Task: estimate the r2SCAN with spin–orbit coupling result for electrons in HoAs (Fm-3m) (remark: The undoped crystal's own electrons and holes change the coefficient by 10 μV/K or more up to 10²⁰ per cm³ at 300 K, up to 10²¹ at 600 K and up to 10²¹ at 900 K, and the second set's often at heavier doping and lower temperature too. Those values hang on the overlap, and on giving electrons and holes the same relaxation time. r2SCAN can close a real gap. In the DFT code and without spin-orbit coupling, HSE06 gives these bands no gap).
Answer: 300 K Seebeck coefficient when doped to 1e+18 carriers per cubic centimeter -7 μV K⁻¹, 300 K Seebeck coefficient when doped to 1e+19 carriers per cubic centimeter -7 μV K⁻¹, 300 K Seebeck coefficient when doped to 1e+20 carriers per cubic centimeter -9 μV K⁻¹ and 300 K Seebeck coefficient when doped to 1e+21 carriers per cubic centimeter -12 μV K⁻¹

Task: estimate the r2SCAN with spin–orbit coupling result for p-type carriers in ClMg2O4P (Pna2_1) (remark: The holes are so heavy that they may hop rather than move in bands, which the calculation assumes).
Answer: 300 K Seebeck coefficient when doped to 1e+18 carriers per cubic centimeter 826 μV K⁻¹, 300 K Seebeck coefficient when doped to 1e+19 carriers per cubic centimeter 628 μV K⁻¹, 300 K Seebeck coefficient when doped to 1e+20 carriers per cubic centimeter 429 μV K⁻¹ and 300 K Seebeck coefficient when doped to 1e+21 carriers per cubic centimeter 230 μV K⁻¹

Q: What does HSE06 with spin–orbit coupling give for electrons as charge carriers in AgCuSnTe4Zn (I-4)?
A: The 300 K Seebeck coefficient when doped to 1e+18 carriers per cubic centimeter is -342 μV K⁻¹, the 300 K Seebeck coefficient when doped to 1e+19 carriers per cubic centimeter is -172 μV K⁻¹ and the 300 K Seebeck coefficient when doped to 1e+20 carriers per cubic centimeter is -59 μV K⁻¹.

Task: estimate the r2SCAN with spin–orbit coupling result for holes in BaCa2Ti2H14 (I4/mmm).
Answer: 300 K Seebeck coefficient when doped to 1e+18 carriers per cubic centimeter 605 μV K⁻¹, 300 K Seebeck coefficient when doped to 1e+19 carriers per cubic centimeter 407 μV K⁻¹, 300 K Seebeck coefficient when doped to 1e+20 carriers per cubic centimeter 209 μV K⁻¹ and 300 K Seebeck coefficient when doped to 1e+21 carriers per cubic centimeter 42 μV K⁻¹